{"formula": "SrCeGe₂O₇", "sg": "C2, no. 5", "xc": "r²SCAN", "field gradient Vzz (Sr) [×10²¹ V/m²]": 9.97, "field gradient's asymmetry (Sr)": 0.67, "quadrupole coupling size (Sr) [MHz]": 73.5, "highest NQR line (Sr) [MHz]": 11.8, "field gradient Vzz (Ce) [×10²¹ V/m²]": 11.5, "field gradient's asymmetry (Ce)": 0.99}
{"formula": "SrGd₂O₄", "sg": "Fd3̄m, no. 227", "xc": "r²SCAN", "field gradient Vzz (Sr) [×10²¹ V/m²]": 0.00, "field gradient Vzz (Gd) [×10²¹ V/m²]": -17.0, "field gradient's asymmetry (Gd)": 0.00, "quadrupole coupling size (Gd) [MHz]": 521, "highest NQR line (Gd) [MHz]": 261, "field gradient Vzz (O) [×10²¹ V/m²]": -1.11}
{"formula": "Cs2Na3H5", "sg": "C2/m", "xc": "r²SCAN", "field gradient Vzz (Cs) [×10²¹ V/m²]": -5.40, "field gradient's asymmetry (Cs)": 0.88, "quadrupole coupling size (Cs) [MHz]": 0.448, "highest NQR line (Cs) [MHz]": 0.088}
{"formula": "PtV₂S₆", "sg": "C2/m, no. 12", "xc": "r2SCAN+rVV10", "field gradient Vzz (V) [×10²¹ V/m²]": 2.52, "field gradient's asymmetry (V)": 0.32, "quadrupole coupling size (V) [MHz]": 3.16, "highest NQR line (V) [MHz]": 0.671}
{"formula": "TiMo₃Mn₂B₄", "sg": "Amm2, no. 38", "xc": "r²SCAN", "field gradient Vzz (Ti) [×10²¹ V/m²]": -1.36, "field gradient's asymmetry (Ti)": 0.51, "quadrupole coupling size (Ti) [MHz]": 8.13, "highest NQR line (Ti) [MHz]": 1.70, "field gradient Vzz (Mn) [×10²¹ V/m²]": 1.08, "field gradient's asymmetry (Mn)": 0.42}
{"formula": "Mn₈Sn₂B₃", "sg": "Pmmn, no. 59", "xc": "r²SCAN", "field gradient Vzz (Sn) [×10²¹ V/m²]": 15.0, "field gradient's asymmetry (Sn)": 0.37}
{"formula": "Y2Pd2Cu15", "sg": "R-3m", "xc": "r²SCAN", "field gradient Vzz (Pd) [×10²¹ V/m²]": 6.35, "field gradient's asymmetry (Pd)": 0.00, "quadrupole coupling size (Pd) [MHz]": 101, "highest NQR line (Pd) [MHz]": 30.4}
{"formula": "CaLa2Mg", "sg": "Immm", "xc": "r²SCAN", "field gradient Vzz (Ca) [×10²¹ V/m²]": 1.67, "field gradient's asymmetry (Ca)": 0.95, "quadrupole coupling size (Ca) [MHz]": 1.65, "highest NQR line (Ca) [MHz]": 0.319, "field gradient Vzz (La) [×10²¹ V/m²]": -15.6, "field gradient's asymmetry (La)": 0.85}
{"formula": "RbLiPdF₆", "sg": "P312, no. 149", "xc": "r²SCAN", "field gradient Vzz (Rb) [×10²¹ V/m²]": -7.17, "field gradient's asymmetry (Rb)": 0.00, "quadrupole coupling size (Rb) [MHz]": 23.2, "highest NQR line (Rb) [MHz]": 11.6, "field gradient Vzz (Li) [×10²¹ V/m²]": 0.012, "field gradient's asymmetry (Li)": 0.00}
{"formula": "AgCu₂SbTe₄", "sg": "I4̄2m, no. 121", "xc": "r2SCAN+rVV10", "field gradient Vzz (Ag) [×10²¹ V/m²]": 0.24, "field gradient's asymmetry (Ag)": 0.00, "field gradient Vzz (Cu) [×10²¹ V/m²]": -0.79, "field gradient's asymmetry (Cu)": 0.00, "quadrupole coupling size (Cu) [MHz]": 4.19, "highest NQR line (Cu) [MHz]": 2.10}
{"formula": "Sr₂VS₄", "sg": "P2₁/m, no. 11", "xc": "r2SCAN+rVV10", "field gradient Vzz (V) [×10²¹ V/m²]": 7.40, "field gradient's asymmetry (V)": 0.34, "quadrupole coupling size (V) [MHz]": 9.30, "highest NQR line (V) [MHz]": 1.97}
{"formula": "SrSn₂F₆", "sg": "C2/c, no. 15", "xc": "r²SCAN", "field gradient Vzz (Sr) [×10²¹ V/m²]": -5.17, "field gradient's asymmetry (Sr)": 0.24, "quadrupole coupling size (Sr) [MHz]": 38.1, "highest NQR line (Sr) [MHz]": 6.32, "field gradient Vzz (Sn) [×10²¹ V/m²]": -24.8, "field gradient's asymmetry (Sn)": 0.11}